PBEsol predicts that the band of the bend of CH bonded to two C and Ir (mixed with the C-C stretch of CH bonded to two C and Ir; the 4th highest in wavenumber of 5 such; 4 modes per cell) at the reacting site before the step C5H5* + H* → CpH (earlier: CpH dissociates at a bond to H) on clean (111) surface of iridium (A_cell = 1.0 nm²) (remark: such values missed their lab check in r2SCAN+rVV10) has a harmonic wavenumber (intensity-weighted mean) of 918 cm-1.
r2SCAN+rVV10 with HSE06 band edges gives Au on Cd's site in Mg3CdTe4 (P-43m) (an ordered alloy) (remark: a further charge may be stable; this method missed its lab check) a highest stable charge of 0.00 e and a lowest stable charge of -1 e.
DD-RSH-CAM predicts that the point defect Ce_B in zincblende boron monophosphide (#216) has a distance from the Ce atom to its nearest neighbour, P (charge 0) of 2.51 Å and a displacement of the Ce atom from the lattice site (charge 0) of 0.85 Å.
r2SCAN+rVV10 gives the reaction Ge-Se + H2O → Ge-OH + H-Se of one molecule with one Ge-Se bond in a-GeSe2 (at one 2.4 Å bond picked for a low product, with the attacked Ge bonded to 4 Se, and the leaving Se to 1 Se and 1 Ge at an angle of 108° to the bond) (remark: this method missed its lab check on reaction energies; a learned potential made the glass) a free energy of reaction (each gas at 1 bar, 25 °C) of 0.13 eV, a free energy of reaction (each gas at 1 bar, 400 °C) of 0.69 eV and a free energy of reaction (each gas at 1 bar, 900 °C) of 1.37 eV.
RPBE//r2SCAN+rVV10 gives the reaction GaCl3(g) → GaCl2* + Cl* (dissociative adsorption; GaCl2 goes to the P atom and Cl to the In atom) at two bonded surface atoms (bare In and bare P) on InP (111)A (clean, 2x2 reconstruction) (lateral cell area of 1.80 nm²) (remark: r2SCAN+rVV10 missed its lab check on barriers; other bonds change too) a reverse barrier of 1.02 eV.
r2SCAN with HSE06 band edges gives the point defect Be_Al in cubic Al3InAs4 (#215) (ordered phase of the alloy) (remark: this method missed its lab check) a highest stable charge of 0.00 e and a lowest stable charge of -1 e.
r2SCAN+rVV10 gives P21/c HfO2 co-doped with 6.25% Y and 3.12% Ce on the cation sublattice, charge-compensated by vacancies on 1.56% of O sites (unstressed, disorder represented by a single Hf29Y2CeO63 quasirandom cell) a mean static permittivity (at fixed strain) of 17.9, a lowest principal static permittivity (at fixed strain) of 15.2, a middle principal static permittivity (at fixed strain) of 18.6 and a highest principal static permittivity (at fixed strain) of 19.9.
r2SCAN+rVV10 gives the etch step *YF3 + *O + HF(g) + HF(g) → *YF3-F + *O-H + HF(g) (HF splitting its H-F bond over YF3 and O, with a second HF as the proton's relay) on fluorinated bixbyite Y2O3(111) at 9.3 F/nm² (1.94 nm² slab model) (remark: not checked against measurements; a better way to the gas may need less; the surface has many forms, and lower ones may exist) a desorption energy of the gaseous product of 1.18 eV.
RPBE on r2SCAN geometries gives Sb on W's site in amorphous W36Si14N50 (mean over sites) (remark: not checked against measurements; a learned potential made the glass; the glass settled further at some sites; other atoms move most in some hops; sites were chosen for an easy hop of the host's atom) a barrier to hop into a neighbouring W vacancy of 1.14 eV.
RPBE at r2SCAN's lattice gives interstitial H next to interstitial H in cubic Sc2O3 (Ia-3) (charge 0, C1 symmetry, local vibrational mode: the 2nd highest of 4, a rattling of H2 mixed with its rotation, which is far from harmonic) (remark: the structure may be metastable in r2SCAN) a harmonic wavenumber of 1078 cm-1.
PBEsol on HSE06 geometries gives Pt on Si's site next to interstitial Li in diamond cubic Si (Fd-3m) (charge 0, spin 1/2, about C1 symmetry, nucleus: Si with 1 Pt at 2.34 Å, 3 Si at 2.37 to 2.38 Å and 1 Li at 2.66 Å, 2.34 Å from the atom with the most spin) (remark: the ground state is unsure; rough, as it's sensitive to the k-mesh; the isotropic part lacks core polarization) an isotropic ²⁹Si hyperfine coupling a of 9.85 MHz and an axial ²⁹Si hyperfine coupling b (A∥ = a + 2b) of 0.45 MHz.
PBEsol gives hexagonal MoSi2 (moly disilicide) (#180) (C40-type, sheared along [01-10] on the (0001) plane, remaining stresses relaxed to zero) (remark: treated as a metal, though r2SCAN gives it a small gap) a true shear stress (at 1.4% shear strain) of 2.09 GPa, a true shear stress (at 3.5% shear strain) of 5.20 GPa, a true shear stress (at 7% shear strain) of 10.3 GPa, a true shear stress (at 10.5% shear strain) of 15.1 GPa, a true shear stress (at 14% shear strain) of 19.4 GPa and a true shear stress (at 17.5% shear strain) of 23.1 GPa.
r2SCAN+rVV10 gives a gain peak (mostly the antisymmetric Si-O stretch of O bonded to two Si) in the infrared difference spectrum (after less before, reacting groups only, field normal to the surface, 20 cm-1 line width) of the step O-H* + Si(nPr)(OMe)3 → O-Si(OMe)3* + C3H8 on a-SiO2 (4.1 OH/nm²) (A_cell = 1.5 nm²) (remark: not checked against measurements; one small patch, and a learned potential made the glass; the product may have lower forms) an infrared intensity gained (per cell, as that of one line of the same height) of 99 km/mol.
r2SCAN predicts that missing O atom near the interface of amorphous Y2O3 with amorphous SiO2 (z = 5.6 Å into a-SiO2 (z = 0 at interface 1), bonding neighbors: 2 Si) (remark: one site in one model; includes a wider rearrangement of the stack; an unsure charge correction; the same calculation in HSE06 missed its lab check) has a transition level above valence band of amorphous Y2O3 (+2/0) of 0.96 eV.
r2SCAN+rVV10 on r2SCAN geometries predicts that cleavage on the (001) plane of Ti2N (P42/mnm) (anti-rutile-type structure, cut between atomic planes 1.51 Å apart, with Ti and N outermost on both sides) (remark: not checked against measurements; r2SCAN probably overstates the clean faces' magnetism) has a relaxed work of separation (both faces together, in the 1×1 cell) of 6.27 J/m², a rigid work of separation (both faces together, unrelaxed) of 6.79 J/m² and a peak traction (in rigid separation, estimated at r2SCAN's peak opening) of 48.0 GPa.
PW6B95-D3(BJ)//ωB97X-D3(BJ) gives the vapor-phase reaction CpMo(CO)2(allyl) + SiH(CH3)3 ⟶ CpMo(CO)2H + Si(CH2CHCH2)(CH3)3 (remark: not checked against measurements) an activation enthalpy at 298 K (from separated reactants, singlet path) of 165.6 kJ/mol.
r2SCAN gives wurtzite AlN with Zn on 16.7% of the cation sites and Zr on 16.7% of the cation sites ((0001) film at -2% biaxial strain, one quasi-random Al32Zn8Zr8N48 cell, uniform polarization reversal through the layered hexagonal structure) (remark: the same calculation in r2SCAN+rVV10 missed its lab check; real films switch at far lower fields) an intrinsic coercive field from the path's steepest slope (forward) of 37.1 MV/cm and an intrinsic coercive field from the path's steepest slope (backward) of 37.0 MV/cm.
HSE06 predicts that a vacant Si site near the interface of SiO2 on 4H-SiC(1-100) (1.1 Å into 4H-SiC from interface 2, site bonded to 3 C + 1 O) (remark: one site in one model; one charge is only metastable; includes a wider rearrangement of the stack; its rebonding leaves an atom further out short of a bond; not converged with the cell's size; this method missed its lab check) has a transition level above valence band of 4H-SiC (-3/-4) of 3.88 eV, a transition level below conduction band of 4H-SiC (-3/-4) of -0.75 eV, a transition level above valence band of amorphous SiO2 (-3/-4) of 6.38 eV and a transition level below conduction band of amorphous SiO2 (-3/-4) of 1.09 eV.
PBEsol + Kubo-Greenwood gives randomly placed Ga atoms on Al sites in Al (Fm-3m) (25.0 per 100 lattice sites, atoms at rest, averaged over directions) (remark: a cell changed shape, which a film might not allow) a residual resistivity of 2.9 μΩ cm and a residual resistivity per defect concentration of 0.12 μΩ cm per % of sites.
r2SCAN+rVV10 gives missing O atom near the interface of amorphous Al2O3 with amorphous SiO2 (0.9 Å into the amorphous SiO2 from interface 1, total charge 0, reaction: Si-Si + H2O → Si-OH + H-Si) (remark: one path at one site in one model; an end point may not be fully relaxed; not checked against measurements) an energy of the initial state relative to the neutral site alone and H2O in the gas of -0.54 eV.
HSE06 predicts that Al on Hf's site next to Y on Hf's site in HfO2 (Pca21) (charge -1, spin 1/2, about C1 symmetry, nucleus: O with 2 Hf at 2.05 to 2.09 Å and 1 Y at 2.13 Å, 2.93 Å from the atom with the most spin) (remark: this charge is never the stable one; the electron may be partly the host's own; the sign means little, as η is near 1) has a quadrupole coupling eQVzz/h of ¹⁷O of 1.52 MHz and a field-gradient asymmetry η of 0.93.
ωB97M-V/SMD//B3LYP-D4 predicts that acid-mediated hydrolysis of the silicon–fluorine bond by aqueous H3O⁺ on a halogen-etched silicon surface modeled as a Si(SiH3)3–F cluster (6 additional explicit water molecules, 1 M etchant, direct pathway without adduct formation) (remark: this method missed its lab check; probably too high, as the hydronium must stay beside the bond) has a gas-phase electronic part of the Gibbs energy barrier at 25 °C of 37.5 kJ/mol, a continuum solvation part of the Gibbs energy barrier at 25 °C of -24.1 kJ/mol, a zero-point part of the Gibbs energy barrier at 25 °C of -4.4 kJ/mol, a thermal enthalpy part of the Gibbs energy barrier at 25 °C of 2.7 kJ/mol and an entropic (-TΔS) part of the Gibbs energy barrier at 25 °C of 46.4 kJ/mol.
dielectric-dependent r2SCAN hybrid on r2SCAN geometries gives S_C substitutional defect in the C core of a pure-edge Lomer dislocation in cubic SiC (carborundum) (#216) (Burgers vector 1/2⟨110⟩, line along ⟨110⟩, glide plane (001), core structure: 5/7 ring, one defect per 12.3 Å of line) (remark: the same calculation in r2SCAN missed its lab check in Si; the crystal between the cell's cores is strongly sheared) a binding energy to the dislocation (positive if they attract, charge +2) of 1.05 eV.
DD-PBE0 on HSE06 geometries gives Ca on Ga's site next to In on Ga's site in wurtzite GaN (P63mc) (charge 0, spin 1/2, about C1 symmetry, nucleus: In with 4 N at 2.07 to 2.12 Å, part of the defect, 4.89 Å from the atom with the most spin) (remark: the isotropic part lacks core polarization) an isotropic ¹¹⁵In hyperfine coupling a of -2.21 MHz and an axial ¹¹⁵In hyperfine coupling b (A∥ = a + 2b) of 0.13 MHz.